Computed values

Formula, Symmetry, System, Method, Remark, Result
fluorite-type CoSi2, -, "+2% biaxial strain in the (111) plane, other dimensions held", HSE06 hybrid DFT, -, calculated electronic band gap 0.00 eV
VMoSe3Te, P3m1, on the lattice of TaMoSe3Te, rVV10, -, total magnetic moment per atom 0.15 μB per atom
AlInGa2As3Sb, "Amm2, no. 38", -, r2SCAN meta-GGA, -, "maximum phonon frequency at Γ (simulation cell) 323.7 cm⁻¹; E_mix (ref. In2Ga2As3Sb and Al2Ga2As3Sb, both Amm2) 27.64 meV per atom"
KRhSe2, "R-3m, no. 166", -, HSE06 hybrid DFT, -, volume per atom 22.7 A^3/atom
Ni5ZnAl2, "Cmmm, no. 65", -, r2SCAN meta-GGA, -, electron-phonon coupling parameter 0.101; electronic mean free path at room temperature 19.63 nm
NiAgC4N4, "Cmcm, no. 63", -, r2SCAN+D3(BJ), doubtful: two programs disagree under rVV10, c-axis length 6.146 Å
Cd3Hg2S4Te, "R3m, no. 160", -, HISS+SOC, -, calculated electronic band gap 0.00 eV
PtCu3, "Pmmm, no. 47", -, PET-OMAD-S (machine-learned potential), -, bulk modulus K 175 GPa